Experimentally, Mg0.5Zn0.5O (alloy) has a band gap of 4.5 eV (film). Calculations on the (11$\bar{2}$0) surface plane of MgZnO$_{2}$ in R$\bar{3}$m (7.6 Å film) with DFT (LDA) yield a computed band gap of 0.86 eV.